With r2SCAN+rVV10 with independent particles and HSE06's gap, we obtain for diindium pentatelluride(I) (Cc, monoclinic) an ε_∞ (IPA) of 12.15, a polarization-dependent absorption edge shift of 0.08 eV, a theoretical maximum solar cell efficiency for a film 500 nm thick of 21.7 % and an α at λ = 589 nm of 26.38 per μm.